DFT results

| Crystal | System | Functional | Remark | Result |
|---|---|---|---|---|
| vacuum-separated HfO2 (011) slab containing 8 cation planes and constructed from the non-centrosymmetric orthorhombic structure (space group Pca2_1) | polarization along c, 1 OH⁻ adsorbed on the positive surface and 1 H⁺ on the negative surface per 37 Å² cell | PBEsol on r²SCAN+rVV10 geometries | not checked against measurements; the bare film is only metastable | energy change from the bare film (per pair of charges put on the faces, taking up H2O, negative if favorable) -2.810 eV |
| vacuum-separated ZrO2 (101) slab containing 8 cation planes and constructed from the non-centrosymmetric orthorhombic structure (space group Pca2_1) | bulk P along [001], 2 surface oxygen per face per 37 Å² cell replaced, each by 2 fluorine atoms | r²SCAN+rVV10 | not checked against measurements; includes the effect of the field from its faces' net charge; the bare film is only metastable; it may have no barrier to the lower form; only metastable | energy change from the bare film (per O replaced by 2 F, taking up HF and giving off H2O, negative if favorable) -2.617 eV |
| a free-standing (011) film of 8 cation layers cut from polar orthorhombic (Pca21) Hf0.5Zr0.5O2 | polar axis c, Hf and Zr in alternate planes, 1×2 cell, with 1 × (OH⁻ added on the positive face and H⁺ added on the negative face) per 75 Å² cell | one-shot HSE06 on r²SCAN+rVV10 orbitals and geometries | not checked against measurements; includes the effect of the field from its faces' net charge; the bare film is only metastable | energy change from the bare film (per pair of charges put on the faces, taking up H2O, negative if favorable) -2.915 eV |